Computed values

Q: What does HSE06 give for Co on Zn's site in ZnTa2O6 in P42/mnm?
A: The double donor level (2+/+) above E_v is 0.19 eV, the double donor level (2+/+) below E_c is 4.28 eV, the donor level (+/0) above E_v is 1.12 eV, the donor level (+/0) below E_c is 3.35 eV, the acceptor level (0/-) above E_v is 4.44 eV and the acceptor level (0/-) below E_c is 0.03 eV.

Q: What does HSE06 give for the C_Ge–N_Ge center in diamond-cubic germanium?
A: The acceptor level (0/-) above E_v is 0.36 eV, the acceptor level (0/-) below E_c is 0.39 eV, the double acceptor level (-/2-) above E_v is 0.54 eV, the double acceptor level (-/2-) below E_c is 0.20 eV, the triple acceptor level (2-/3-) above E_v is 0.57 eV and the triple acceptor level (2-/3-) below E_c is 0.18 eV.

Task: estimate the r²SCAN+rVV10 with HSE06 band edges result for the B_Si defect in SiSe2 (silicon diselenide) in I-42d (remark: further charges may be stable).
Answer: acceptor level (0/-) above E_v 0.86 eV and acceptor level (0/-) below E_c 2.42 eV

Task: estimate the r²SCAN+rVV10 with HSE06 band edges result for the N_Te defect in GaTeCl in Pnnm (remark: further charges may be stable).
Answer: acceptor level (0/-) above E_v 0.83 eV and acceptor level (0/-) below E_c 2.20 eV

Task: estimate the r2SCAN result for the Mo_In–Si_In center in bixbyite indium(III) oxide.
Answer: transition level (4+/3+) above E_v 0.81 eV and triple donor level (3+/2+) above E_v 1.66 eV

Task: estimate the HSE06 result for the N_S defect in AgIn5S8 in F-43m (atomic position 16e: 0.38, 0.38, 0.38).
Answer: triple donor level (3+/2+) above E_v 0.01 eV and triple donor level (3+/2+) below E_c 0.94 eV

Q: What does r²SCAN+rVV10 with HSE06 band edges give for the O_As defect in monoclinic silicon arsenide (crystallographic site 4i, (x, y, z) = (0.33, 0, 0.33))?
A: The transition level (+/-) above E_v is 0.31 eV and the transition level (+/-) below E_c is 1.22 eV.

Q: What does r²SCAN with HSE06 band edges give for the Li_Mg defect in Sr3MgPtO6 in R-3c (remark: further charges may be stable)?
A: The acceptor level (0/-) above E_v is 0.98 eV and the acceptor level (0/-) below E_c is 3.51 eV.

Task: estimate the HSE06 result for the S_O–F_i center in alpha-quartz silica.
Answer: donor level (+/0) above E_v 2.30 eV, donor level (+/0) below E_c 5.48 eV, acceptor level (0/-) above E_v 3.71 eV and acceptor level (0/-) below E_c 4.08 eV

Q: What does HSE06 give for the Mg_Tb defect in zircon-type terbium phosphate (remark: further charges may be stable; 4f levels left out)?
A: The acceptor level (0/-) above E_v is 0.64 eV and the acceptor level (0/-) below E_c is 7.24 eV.

Q: What does r²SCAN with HSE06 band edges give for the S_O defect in Ti2O(PO4)2 in P-1 (crystallographic site 2i, (x, y, z) = (0.13, 0.78, 0.98))?
A: The double donor level (2+/+) above E_v is 1.46 eV, the double donor level (2+/+) below E_c is 3.34 eV, the donor level (+/0) above E_v is 1.77 eV and the donor level (+/0) below E_c is 3.03 eV.

Q: What does HSE06 give for the Fe_Zn defect in Bi6ZnO7(PO4)2 in C2?
A: The double acceptor level (-/2-) above E_v is 3.77 eV and the double acceptor level (-/2-) below E_c is 0.29 eV.

Task: estimate the DD-RSH-CAM result for the Al_C defect in Mg2C (dimagnesium carbide) in Fm-3m.
Answer: double donor level (2+/+) above E_v 0.48 eV, double donor level (2+/+) below E_c 1.06 eV, donor level (+/0) above E_v 0.83 eV, donor level (+/0) below E_c 0.72 eV, acceptor level (0/-) above E_v 1.12 eV and acceptor level (0/-) below E_c 0.43 eV

Q: What does r²SCAN with HSE06 band edges give for the V_N defect in ZnGa3ON3 in P1 (Wyckoff position 1a (0.15, 0.33, 0.44)) (remark: further charges may be stable)?
A: The transition level (3+/+) above E_v is 0.34 eV, the transition level (3+/+) below E_c is 2.27 eV, the donor level (+/0) above E_v is 2.55 eV and the donor level (+/0) below E_c is 0.06 eV.

Q: What does HSE06 give for the Zr_i defect in HfZrO4 (HZO) in Cmmm (remark: further charges may be stable)?
A: The acceptor level (0/-) above E_v is 4.84 eV, the acceptor level (0/-) below E_c is 0.47 eV, the double acceptor level (-/2-) above E_v is 4.89 eV, the double acceptor level (-/2-) below E_c is 0.41 eV, the triple acceptor level (2-/3-) above E_v is 5.08 eV and the triple acceptor level (2-/3-) below E_c is 0.23 eV.

Q: What does DD-RSH-CAM give for Ag vacancy in BaAgSF in P4/nmm?
A: The acceptor level (0/-) above E_v is 0.07 eV and the acceptor level (0/-) below E_c is 3.28 eV.

Q: What does DD-RSH-CAM give for the Ta_Ga defect in monoclinic gallium(III) oxide (crystallographic site 4i, (x, y, z) = (0.34, 0, 0.19)) (remark: further charges may be stable)?
A: The double donor level (2+/+) above E_v is 4.69 eV and the double donor level (2+/+) below E_c is 1.04 eV.

Q: What does r²SCAN+rVV10 with HSE06 band edges give for the Al_Sn defect in CdSnAsP in I2_12_12_1?
A: The acceptor level (0/-) above E_v is 0.03 eV and the acceptor level (0/-) below E_c is 0.72 eV.

Q: What does HSE06 give for Sr vacancy in BaSr2AlO4F in I4/mcm (remark: further charges may be stable)?
A: The double acceptor level (-/2-) above E_v is 1.03 eV and the double acceptor level (-/2-) below E_c is 5.08 eV.

Task: estimate the HSE06 result for the Zr_Sr defect in Sr6ZrO8 in Fm-3m (remark: further charges may be stable).
Answer: double donor level (2+/+) above E_v 4.54 eV and double donor level (2+/+) below E_c 0.76 eV

Task: estimate the r²SCAN with HSE06 band edges result for the Li_Zn defect in Zn2TeS in Cm (Wyckoff position 2a (0.74, 0, 0.2)).
Answer: acceptor level (0/-) above E_v 0.05 eV and acceptor level (0/-) below E_c 2.06 eV

Task: estimate the HSE06 result for the Al_Mg defect in Sr3Mg2Cu2As4 in P-3m1.
Answer: donor level (+/0) above E_v 0.96 eV and donor level (+/0) below E_c 0.04 eV

Q: What does HSE06 give for the V_S defect in CuScSb2S5 in Cmc2_1 (Wyckoff position 4a (0, 0.15, 0.43)) (remark: further charges may be stable)?
A: The transition level (2+/0) above E_v is 0.80 eV and the transition level (2+/0) below E_c is 0.78 eV.

Task: estimate the r²SCAN with HSE06 band edges result for the Mg_Tb defect in TbSF in P4/nmm (remark: further charges may be stable; 4f levels left out).
Answer: acceptor level (0/-) above E_v 0.45 eV and acceptor level (0/-) below E_c 1.73 eV

Q: What does r2SCAN give for the B_Si–F_C center in 4H-silicon carbide?
A: The transition level (2+/0) above E_v is 1.35 eV.

Task: estimate the r²SCAN with HSE06 band edges result for F on S's site in Al5As3S3 in Pmm2 (site 1b at 0 0.5 0.81) (remark: further charges may be stable).
Answer: transition level (+/-) above E_v 2.04 eV and transition level (+/-) below E_c 0.26 eV

Q: What does HSE06 give for Zr on La's site in monoclinic LaTaO4 in P21/c (remark: further charges may be stable)?
A: The double donor level (2+/+) above E_v is 0.86 eV and the double donor level (2+/+) below E_c is 4.17 eV.

Task: estimate the DD-RSH-CAM result for Si on Ga's site in CuGaSeS in I212121.
Answer: donor level (+/0) above E_v 2.28 eV and donor level (+/0) below E_c 0.02 eV

Q: What does HSE06 give for the Cl_i defect in matlockite-type neodymium oxychloride (remark: 4f levels left out)?
A: The transition level (+/-) above E_v is 1.56 eV and the transition level (+/-) below E_c is 4.50 eV.

Q: What does HSE06 give for the Si_B defect in BiBO3 (bismuth orthoborate) in P2_1/c?
A: The donor level (+/0) above E_v is 3.32 eV, the donor level (+/0) below E_c is 1.10 eV, the acceptor level (0/-) above E_v is 3.65 eV and the acceptor level (0/-) below E_c is 0.78 eV.

Task: estimate the HSE06 result for S vacancy in AgGaS2 in Pna21 (site 4a at 0.1 0.14 0.61).
Answer: transition level (2+/0) above E_v 0.96 eV, transition level (2+/0) below E_c 1.42 eV, acceptor level (0/-) above E_v 2.04 eV, acceptor level (0/-) below E_c 0.35 eV, double acceptor level (-/2-) above E_v 2.36 eV and double acceptor level (-/2-) below E_c 0.02 eV

Q: What does HSE06 give for the B_O defect in hafnon (hafnium silicate) (remark: further charges may be stable)?
A: The triple acceptor level (2-/3-) above E_v is 6.10 eV and the triple acceptor level (2-/3-) below E_c is 1.13 eV.